Simulation summary

When the (110) surface of NiAu4 in I4/m (4.5 Å film) is calculated with MACE-MPA-0 (machine-learned potential), the specific surface energy is 0.97 J/m2.
When indium-site rhodium (RhIn) in InTi2N MAX phase (substitution level 1/8) is calculated with PBEsol, the DOS near EF (about ±0.4 eV) is 0.510 states/eV per atom.
We ran PBEsol+U on the (010) surface of Na2AuCoO4 in Amm2 (5.4 Å film) (remark: not the ground state; doubtful: it includes the strain energy of another functional's geometry) and found that its specific surface energy is 0.02 J/m2.
When AgNaN2O4 in Fdd2, no. 43 is calculated with r2SCAN, the computed energy gap is 2.23 eV.
We ran PET-OMat-S (machine-learned potential) on a neutral Hg vacancy in BaHgSnS4 in Ama2 (28-atom cell, from the pure elements) and found that its ΔEf is 2.65 eV.
We ran PBEsol on chromium-site beryllium (BeCr) in GaCr2C MAX phase in P63/mmc, no. 194 (substitution level 1/16) and found that its energy of substitution is 0.87 eV.
We ran vdW-DF-cx on Ir4Ni in I4/m and found that its DOS near EF (about ±0.4 eV) is 1.189 states/eV per atom.
We ran PBEsol+SOC on the (10-10) face of GaCuU in P63/mmc, no. 194 (15.8 Å slab) and found that its DOS near EF (about ±0.2 eV) is 1.651 states/eV per atom, its max. atomic spin moment ms is 2.023 μB and its maximum absolute m_orb over all atomic sites is 1.005 μB.
We ran LDA on a sheet of PoSbBr in P3m1 (2 layers) and found that its cleavage energy Ecl is 0.50 J/m2.
We ran r2SCAN on the (11-20) face of GaRaAs in P3m1, no. 156 (6.5 Å slab) and found that its EA is 2.52 eV.
We ran BEEF-vdW on a neutral xenon interstitial defect (Xe_{i}) in GaAgMgBa in R3m, no. 160 (32-atom supercell, elemental reference states) (remark: doubtful: it includes the strain energy of another functional's geometry) and found that its ΔEf is 3.22 eV.
When a (100)-oriented slab of Ag3Au2 (thickness of about 10 Å, with substitution of the outermost Ag by Cd) is calculated with PBEsol, the computed energy gap is 0.00 eV.